{"compound": "GaIr5Sc2B2", "space_group": "P4/mbm, No. 127", "method": "r²SCAN", "mass per unit volume [g/cm³]": 14.24, "E_hull (compound itself excluded from the hull) [meV per atom]": -88, "cohesive energy (E_coh) [eV atom⁻¹]": 6.80, "DOS at the Fermi level [per eV per atom]": 0.11}
{"compound": "Cs16Ag8LaSc7Br48", "space_group": "Fm-3m", "method": "HSEsol", "mass per unit volume [g/cm³]": 4.59, "E_hull (compound itself excluded from the hull) [meV per atom]": 8}
{"compound": "Ti5Te", "space_group": "C2/m, No. 12", "system": "spin-paired calculation", "method": "r²SCAN", "mass per unit volume [g/cm³]": 5.73, "cohesive energy (E_coh) [eV atom⁻¹]": 4.52, "DOS at the Fermi level [per eV per atom]": 0.842}
{"compound": "strontium tantalum oxynitride", "space_group": "P4/mmm, No. 123", "method": "r2SCAN+rVV10", "mass per unit volume [g/cm³]": 8.00, "E_hull (compound itself excluded from the hull) [meV per atom]": 66, "cohesive energy (E_coh) [eV atom⁻¹]": 6.83}
{"compound": "Sc9In6CTe18", "space_group": "Cm", "system": "no spin", "method": "r2SCAN+rVV10", "mass per unit volume [g/cm³]": 5.59, "cohesive energy (E_coh) [eV atom⁻¹]": 4.08, "DOS at the Fermi level [per eV per atom]": 0.275}
{"compound": "barium pyrovanadate", "space_group": "P-1, No. 2", "method": "r²SCAN", "mass per unit volume [g/cm³]": 4.50, "E_hull (compound itself excluded from the hull) [meV per atom]": -19, "cohesive energy (E_coh) [eV atom⁻¹]": 6.08}
{"compound": "Ga3Sr3SbSi2O14", "space_group": "P321, No. 150", "method": "r²SCAN", "mass per unit volume [g/cm³]": 4.80, "E_hull (compound itself excluded from the hull) [meV per atom]": -40, "cohesive energy (E_coh) [eV atom⁻¹]": 5.56}
{"compound": "Na3AlAs2", "space_group": "Ibam", "method": "r²SCAN", "mass per unit volume [g/cm³]": 2.82, "E_hull (compound itself excluded from the hull) [meV per atom]": -42, "cohesive energy (E_coh) [eV atom⁻¹]": 2.76, "experiment": "density = 2.8 g/cm³ (orthorhombic, calculated from lattice parameters, X-ray)"}
{"compound": "NbAl31Bi16Sb16", "space_group": "C2", "method": "r2SCAN+rVV10", "mass per unit volume [g/cm³]": 5.28, "E_hull (compound itself excluded from the hull) [meV per atom]": 79, "cohesive energy (E_coh) [eV atom⁻¹]": 3.32}
{"compound": "Cu2ZnSnS4", "space_group": "I-42m", "method": "r²SCAN", "mass per unit volume [g/cm³]": 4.60, "E_hull (compound itself excluded from the hull) [meV per atom]": 5, "cohesive energy (E_coh) [eV atom⁻¹]": 3.61, "experiment": "density = 4.54 g/cm³ (kesterite, powder, measured density, not X-ray, direct density measurement)"}
{"compound": "CrSi2-type niobium digermanide", "method": "r²SCAN", "mass per unit volume [g/cm³]": 8.15, "E_hull (compound itself excluded from the hull) [meV per atom]": -35, "cohesive energy (E_coh) [eV atom⁻¹]": 5.05, "DOS at the Fermi level [per eV per atom]": 0.47, "experiment": "density = 8.295 g/cm³ (CrSi2 type, X-ray density)"}
{"compound": "CaAl2Si2-type BaMg2As2", "space_group": "P-3m1", "method": "r²SCAN", "mass per unit volume [g/cm³]": 4.14, "E_hull (compound itself excluded from the hull) [meV per atom]": -122, "cohesive energy (E_coh) [eV atom⁻¹]": 3.39}
{"compound": "beta-AuTi3", "space_group": "Pm-3n, No. 223", "system": "spin-paired calculation", "method": "r²SCAN", "mass per unit volume [g/cm³]": 8.61, "cohesive energy (E_coh) [eV atom⁻¹]": 4.75, "DOS at the Fermi level [per eV per atom]": 0.859}
{"compound": "TaNbS4", "space_group": "Pm", "method": "optB86b-vdW", "mass per unit volume [g/cm³]": 5.75, "E_hull (compound itself excluded from the hull) [meV per atom]": 4, "DOS at the Fermi level [per eV per atom]": 0.74}
{"compound": "Nb8Co8PbSr15O48", "space_group": "F-43m, No. 216", "method": "r2SCAN+U", "mass per unit volume [g/cm³]": 6.19, "E_hull (compound itself excluded from the hull) [meV per atom]": 9}
{"compound": "Fe31Si", "space_group": "Fm-3m, No. 225", "method": "r²SCAN", "mass per unit volume [g/cm³]": 7.84, "E_hull (compound itself excluded from the hull) [meV per atom]": 0, "cohesive energy (E_coh) [eV atom⁻¹]": 4.70, "DOS at the Fermi level [per eV per atom]": 0.65}
{"compound": "NiCa2TeO6", "space_group": "P21/c, No. 14", "method": "r2SCAN+U+rVV10", "mass per unit volume [g/cm³]": 5.23, "E_hull (compound itself excluded from the hull) [meV per atom]": -21}
{"compound": "MoTi3B4", "space_group": "Pm, No. 6", "method": "r²SCAN", "mass per unit volume [g/cm³]": 5.63, "E_hull (compound itself excluded from the hull) [meV per atom]": -2, "cohesive energy (E_coh) [eV atom⁻¹]": 6.42, "DOS at the Fermi level [per eV per atom]": 0.40}
{"compound": "Al5Sb3Te3", "space_group": "Pmm2", "method": "r²SCAN", "mass per unit volume [g/cm³]": 4.29, "E_hull (compound itself excluded from the hull) [meV per atom]": 11, "cohesive energy (E_coh) [eV atom⁻¹]": 3.34}
{"compound": "Pt6CuSn", "space_group": "Fm-3m", "method": "MS2", "mass per unit volume [g/cm³]": 18.57, "DOS at the Fermi level [per eV per atom]": 0.84}
{"compound": "PbS", "space_group": "Cmcm", "method": "vdW-DF3-opt2", "mass per unit volume [g/cm³]": 7.68, "E_hull (compound itself excluded from the hull) [meV per atom]": 36, "experiment": "PbS (galena, Fm-3m): density = 7.58 g/cm³ (298 K, approximate)"}
{"compound": "SnAg2Te2S", "space_group": "Cc, No. 9", "method": "r²SCAN", "mass per unit volume [g/cm³]": 5.74, "E_hull (compound itself excluded from the hull) [meV per atom]": 47, "cohesive energy (E_coh) [eV atom⁻¹]": 2.93}
{"compound": "CaFe2O4-type V2CaO4", "method": "r²SCAN", "mass per unit volume [g/cm³]": 4.65, "E_hull (compound itself excluded from the hull) [meV per atom]": -56, "cohesive energy (E_coh) [eV atom⁻¹]": 6.13}
{"compound": "AgRuPr4", "space_group": "F-43m, No. 216", "method": "r2SCAN+rVV10", "mass per unit volume [g/cm³]": 7.65, "E_hull (compound itself excluded from the hull) [meV per atom]": 7, "DOS at the Fermi level [per eV per atom]": 0.98}